Task: estimate the DFT-r2SCAN result for the (110) face of TmPd6Bi (space group No. 225).
Answer: surface energy per unit area 1.41 J m-2

Task: estimate the r2SCAN+rVV10 result for HfGaGe (space group No. 63).
Answer: cell volume per atom 17.5 Å³ per atom

Q: What does r2SCAN, from the Fermi surface give for ThCr2Si2-type LaCo2Si2?
A: The ⟨ħω_p⟩ is 3.50 eV.

Task: estimate the r2SCAN+rVV10 result for CeNi2Ga (space group No. 62).
Answer: incompressibility 116 GPa

Q: What does r2SCAN+rVV10 give for the (010) face of Cs3GeTe3 (space group No. 15)?
A: The surface energy per unit area is 0.27 J m-2.

Q: What does r2SCAN+U give for a neutral V vacancy in CrVO4-type VPO4 (space group Cmcm) (V-rich)?
A: The E_f is 7.58 eV.

Task: estimate the DFT-r2SCAN result for the (014) face of DyTaN2 (space group No. 62).
Answer: WF 3.50 eV

Q: What does DFT-r2SCAN give for the (20-21) face of Hf2Zr6N (space group No. 164)?
A: The surface energy per unit area is 1.86 J m-2.